First-principles data

r²SCAN+rVV10 run on C₈H₁₀CuNS (R3, #146) finished: bulk modulus = 12 GPa